Computed values

Measurements on unstrained SnS2 (CdI2 type, P-3m1) find a smallest direct gap of 2.88 eV (single crystal, forbidden direct transitions, optical absorption). Calculations on 4H-SnS2 (+3.6% shear strain between [0001] and [1-100]) with SCAN yield a calculated smallest direct gap of 1.953 eV.